DFT results

1. Sn on Ga's site near the interface of amorphous Al2O3 on β-Ga2O3(-201), site 0.5 Å deep in the β-Ga2O3 layer from interface 1: TASK (remark: one site in one model; a metastable level in HSE06; the same calculation in HSE06 missed its lab check) thermodynamic transition level ε(0/-1) relative to the β-Ga2O3 VBM 3.99 eV